crystal	system	method	remark	smallest of the three pseudocubic lattice parameters [Å]	intermediate-length cell edge in the pseudocubic setting [Å]	longest pseudocubic lattice parameter [Å]
polar orthorhombic (Pca21) HfO2 with Mg on 3.12% of the cation sites and compensating vacancies on 1.56% of the O sites	clamped to the polar phase's (111) plane at +2% biaxial strain, in its own lowest orientation, one quasi-random Hf31MgO63 cell	PBEsol	not checked against measurements	5.060	5.081	5.271
monoclinic (P21/c) Hf0.5Zr0.5O2 with Ge on 3.12% of the cation sites and uncompensated vacancies on 1.56% of the O sites	stress-free, one quasi-random Zr16Hf15GeO63 cell	r2SCAN	not checked against measurements	5.130	5.212	5.318